First-principles data

According to r2SCAN+rVV10, AuCs₂HCl₆ [#139] has a field gradient Vzz (Au) of -1.48 ×10²¹ V/m² and a field gradient's asymmetry (Au) of 0.00.
According to r2SCAN meta-GGA, FePd9Au2 [P4/mmm] has a field gradient Vzz (Au) of 1.69 ×10²¹ V/m², a field gradient's asymmetry (Au) of 0.00, a quadrupole coupling size (Au) of 22.3 MHz and a highest NQR line (Au) of 11.1 MHz.
According to r2SCAN meta-GGA, ZnIrCa₃ [#14] has a field gradient Vzz (Ir) of -15.6 ×10²¹ V/m², a field gradient's asymmetry (Ir) of 0.57, a quadrupole coupling size (Ir) of 309 MHz and a highest NQR line (Ir) of 162 MHz.
At the r2SCAN+rVV10 level, AuSbTe [#156] shows a field gradient Vzz (Au) of 1.25 ×10²¹ V/m², a field gradient's asymmetry (Au) of 0.00, a quadrupole coupling size (Au) of 16.5 MHz and a highest NQR line (Au) of 8.27 MHz.
At the r2SCAN meta-GGA level, Ga₂PtMg₂ [#12] shows a field gradient Vzz (Pt) of -11.1 ×10²¹ V/m² and a field gradient's asymmetry (Pt) of 0.69.
At the r2SCAN meta-GGA level, AuPtPd₂Ba₆ [#146] shows a field gradient Vzz (Pt) of -3.24 ×10²¹ V/m², a field gradient's asymmetry (Pt) of 0.00, a field gradient Vzz (Au) of -5.20 ×10²¹ V/m², a field gradient's asymmetry (Au) of 0.00, a quadrupole coupling size (Au) of 68.7 MHz and a highest NQR line (Au) of 34.4 MHz.
At the r2SCAN meta-GGA level, IrRhSr [#74] shows a field gradient Vzz (Rh) of -4.36 ×10²¹ V/m².
At the r2SCAN meta-GGA level, Sc4MgCu2Au [R-3m] shows a field gradient Vzz (Au) of 8.48 ×10²¹ V/m², a field gradient's asymmetry (Au) of 0.00, a quadrupole coupling size (Au) of 112 MHz and a highest NQR line (Au) of 56.1 MHz.